crystal	space group	case	method	remark	result
amorphous Al2O3 on amorphous SiO2	-	Al atom (bonded to 4 O at 1.70 to 1.85 Å; 4.4 Å from the defect's centre; 1.2 Å into the amorphous Al2O3 from the interface) at interstitial H (charge +1; 0.4 Å into the amorphous Al2O3 from the interface) in a stack	PBEsol ΔSCF on HSE06 geometries	atoms' shifts narrowly missed their lab check; one small model of the interface; the frozen core made Al's shifts 12% off in test molecules	Al 2p XPS peak shift toward higher binding energy from the average position inside the amorphous Al₂O₃ before the defect is introduced 0.67 eV; initial-state Al 2p CLS vs. the mean line of the defect-free a-Al₂O₃ interior 0.54 eV; Al 2p binding energy shift arising from final-state effects, relative to the average line inside the amorphous Al₂O₃ in the absence of the defect 0.13 eV
clean GaN(11-20)	-	reaction GeH4(g) → GeH3* + H* (dissociative adsorption; GeH3 goes to the Ga atom and H to the N atom) at two bonded surface atoms (bare Ga and bare N), 1.14 nm² cell	r²SCAN+rVV10	-	change in the cell's outward dipole (with the products adsorbed, from the surface before the step) -0.07 e Å
gas-phase EI fragmentation pathway La(SH)₃ + e⁻ → [La(SH)₂]⁺ + SH + 2e⁻	-	-	CCSD(T)//ωB97X-D3(BJ)	not checked against measurements	reaction threshold energy from thermochemistry at 0 K 9.68 eV
Re lattice-matched in-plane to an Os(0001) substrate	-	-	RPBE	the same calculation in r2SCAN+rVV10 missed its lab check on wetting	ΔE_f (ML 1) per atom vs. unstrained bulk metal, negative for wetting -0.11 eV; ΔE_f (ML 2) per atom vs. unstrained bulk metal -0.06 eV; ΔE_f (ML 3) per atom vs. unstrained bulk metal -0.06 eV; change in surface free energy from the first ML at 0 K, with the metal chemical potential set to the bulk metal -0.26 J/m^2; average energy per atom to desorb the whole first monolayer as free atoms 7.15 eV; subsurface burial energy of the first monolayer, per atom (negative if burial is favored) -0.27 eV
H⁺ fragment ion production via e⁻ + IrHCl₂ → IrCl₂ + H⁺ + 2e⁻ in the gas phase	-	-	ωB97M-V//ωB97X-D3(BJ)	not checked against measurements	reaction threshold energy from thermochemistry at 0 K 16.06 eV
wurtzite aluminium nitride	P6₃mc	Crᵢ diffusion, path: the lowest for long-range travel within one plane, charge 0	DFT (r2SCAN)	a change of spin could lower the barrier; not checked against measurements	migration barrier E_m 1.02 eV; migration volume (positive if pressure raises the barrier) 9.3 Å3
substitutional C at the Cl site in a freestanding β-ZrNCl monolayer	-	-	hybrid DFT (HSE06)	such sites, shapes and spins missed their lab check	net spin polarization N_↑ − N_↓ in the 0 charge state 1 μB; minimum C–N distance for defect charge 0 1.42 Å; Bader net charge on carbon in charge state 0 -0.51 e; net spin polarization N_↑ − N_↓ in the -1 charge state 0.0 μB; minimum C–N distance for defect charge -1 1.48 Å; Bader net charge on carbon in charge state -1 -0.94 e
free-standing monolayer MoS2 (2H) under 2% biaxial tension	-	-	dielectric-dependent range-separated hybrid r²SCAN	such values missed their lab check	E_VBM vs. vacuum -6.51 eV
a-SiO₂ with OH coverage of 4.1 nm⁻²	-	Si atom (in C7H9O2Si; bonded to 2 O and C, and to O of the surface) of the adsorbed product of the step O-SiPh(OMe)2* + H2O → O-SiPh(OH)(OMe)* + MeOH (earlier: SiPh(OMe)3 binds at O-H and loses OMe as MeOH), coverage 0.69 per nm²	r²SCAN on r²SCAN+rVV10 geometries	one small patch, and a learned potential made the glass; the surface is metastable, as it has a lower form; the product may have lower forms	ground-state QTAIM charge of Si 3.10 e; net Bader charge of the core-ionized silicon atom, core-hole charge included 2.94 e; ΔN_Bader of the adsorbate (core-hole state minus ground state, overestimates charge transfer) 0.20
reaction IrCl(CO)3(g) + 3/2 HCHO(g) → Ir(s) + 9/2 CO(g) + H2(g) + HCl(g)	-	-	rev-vdW-DF2	this method missed its lab check, putting depositions too far uphill	electronic energy change of the reaction, ΔE 2.55 eV; Gibbs free energy change at 200 °C for gaseous reactants and products each at 1 bar -0.37 eV; Gibbs free energy change at 300 °C for gaseous reactants and products each at 1 bar -0.90 eV; Gibbs free energy change at 400 °C for gaseous reactants and products each at 1 bar -1.42 eV
SiC	P63mc	B on C's site at the C core of the basal 30° Shockley partial, 4H polytype, Burgers vector 1/3⟨1-100⟩, line along ⟨11-20⟩, glide plane (0001), core structure: glide set, with its core atoms paired along the line, one defect per 12.3 Å of line	dielectric-dependent r²SCAN hybrid on r²SCAN geometries	the same calculation in r2SCAN missed its lab check in Si	segregation energy to the dislocation for charge state -1, sign chosen so that positive means attraction 0.91 eV
an isolated pair of neutral Cl and Sn atoms	-	lowest electronic state found, relative to the separate atoms	scalar-relativistic LDA	not checked against measurements	pair potential V(r) at r = 1.2 Å 58.79 eV; pair potential V(r) at r = 1.3 Å 38.38 eV; pair potential V(r) at r = 1.4 Å 24.11 eV; pair potential V(r) at r = 1.5 Å 14.21 eV; pair potential V(r) at r = 1.6 Å 7.411 eV; pair potential V(r) at r = 1.8 Å -0.217 eV
Al₂O₃(0001) (α phase, clean surface)	-	ordered monolayer of the phosphonic acid C2H7O3P (R-PO(OH)2 → RPO3H* + H*, R = ethyl, H* on a surface anion), 2.56 molecules per nm², 1 per cell	optB88-vdW on rev-vdW-DF2 geometries	not checked against measurements; protons moved, so the layer isn't quite the equation's product; includes a rearrangement of the surface	ΔE_rxn per molecule (vs uncoated surface + gas, negative if favourable) -4.75 eV
neutral O atom interacting with a neutral Cs atom in vacuum	-	lowest electronic state found, relative to the separate atoms	scalar-relativistic r²SCAN	not checked against measurements	pair potential V(r) at r = 1.8 Å -2.068 eV; pair potential V(r) at r = 2 Å -3.051 eV
monoclinic hafnium dioxide	-	Ru_{Hf} center, charge -1, spin 1/2, about C1 symmetry, nucleus: Hf with 7 O at 2.04 to 2.24 Å, 3.15 Å from the atom with the most spin	hybrid DFT (HSE06)	-	integrated spin magnetization in the atom's Voronoi volume 0.001 electrons
thermal ALD of rhodium on Rh(111) with Rh(N,N'-dimethylacetamidinate)(CO)₂ followed by Si₂H₆	-	doses: 10 Pa for 2 s then 100 Pa for 10 s, with 5 s purges, Me-amd: N,N'-dimethylacetamidinate	a mean-field microkinetic model on r²SCAN+rVV10//rev-vdW-DF2 (worse than guessing on published processes)	this model missed its lab check; the model has no sink for the precursor's carbon, so any that stays limits growth; the slab's lower magnetic state isn't used; unlimited, CVD-like growth from an endless supply of gas, with solid SiC favoured	net per-cycle Rh growth at 400 °C 12 atoms/nm²
amorphous In-Ga-Zn oxide (In:Ga:Zn = 1:3:2)	-	96 O atoms, defect-free, quenched sample 1	DFT (r2SCAN)	not checked against measurements; a learned potential made the glass	atom-to-atom spread (1σ) of the initial-state O 1s shift 0.33 eV; most negative O 1s core-level binding-energy shift from the average (initial-state approximation) -0.95 eV; maximum initial-state O 1s binding-energy shift relative to the mean over these atoms 0.80 eV
amorphous InGaZnO_x (In/Ga/Zn molar ratio 3/1/1)	-	O atom (bonded to 2 In, 1 Ga and 1 Zn; 3.40 Å from the defect) at interstitial H (charge -1; as a hydroxyl; nearest metals Ga at 2.4 Å, Zn at 2.7 Å, Ga at 2.8 Å, Zn at 2.8 Å and Zn at 3.0 Å)	LAK on r²SCAN geometries	such values missed their lab check; a learned potential made the glass; it may ionize in a larger cell; metals trap two of the electrons, and in HSE06 such forms are almost never as stable as charge +1; includes a lasting rearrangement of the glass	¹⁷O quadrupolar coupling constant C_Q 3.06 MHz
gas-phase dissociation i-C4H10⁺ → iBu⁺ (rearranged) + H	-	parent molecule: isobutane	ωB97M-V//ωB97X-D3(BJ)	not checked against measurements	energy change on dissociation at 0 K 0.43 eV
amorphous In-Ga-Zn oxide (In:Ga:Zn = 2:1:1)	-	O atom (bonded to 1 In, 1 Ga and 1 Zn; to 2 In, 1 Ga and 1 Zn without the defect; 2.73 Å from the defect) at an O vacancy holding one H (charge +1; as H on metal; the missing O was bonded to 2 In and 1 Ga; nearest metals In at 2.1 Å, In at 2.4 Å, Zn at 2.6 Å, Ga at 2.7 Å and Zn at 3.1 Å)	DFT (r2SCAN)	not checked against measurements; a learned potential made the glass; without the cell's charged background, about 0.2 eV higher per unit of positive charge; with the core hole its sign may differ	initial-state oxygen 1s core-electron binding energy minus its mean value in the film without defects 0.51 eV; initial-state chemical shift of the O 1s XPS binding energy from the same atom's defect-free value -0.03 eV
gaseous Ti(NEt2)2	-	name: bis(diethylamido)titanium	ωB97M-V//ωB97X-D3(BJ)	-	Ti(4s) character of the attached electron's orbital at the anion's equilibrium geometry 48 %; Ti(3d) character of the attached electron's orbital at the anion's equilibrium geometry 27 %; residual weight of the relaxed anion's extra-electron orbital after projecting out the occupied free-atom shells 18 %; RMS orbital radius of the additional electron in the relaxed negative ion 2.8 Å
tetragonal vanadium trialuminide	I4/mmm	(211)-oriented surface, outer planes as cut: V/Al/Al/Al at depths of 0.0/0.4/0.8/1.2 Å, axes: 3.8 × 3.8 × 8.3 Å	optB88-vdW//rev-vdW-DF2	not checked against measurements	surface energy γ (at mid-range chemical potentials) 2.28 J/m^2
O at an interstitial site in amorphous In-Ga oxide (In:Ga = 3:1 at. ratio)	-	at a site where it rests at charge 0 as a peroxide ion, with O bonded to In at 2.12 Å, In at 2.24 Å, and O bonded to In at 2.20 Å, In at 2.28 Å, Fermi level at the conduction band minimum, against ½O2	DD-PBE0	a learned potential made the glass; not checked against measurements, and a related check on crystals missed; one site in one model	ΔE_f (charge 0) 0.98 eV; ΔE_f (charge -2) -0.63 eV
H at an interstitial site in amorphous In-Zn oxide (In:Zn = 1:3 at. ratio)	-	153-atom sample no. 5	DFT (r2SCAN)	a learned potential made the glass; the activation energy is too high, to judge by measurements	effective long-range hopping barrier with the deepest site as energy zero, charge +1 1.41 eV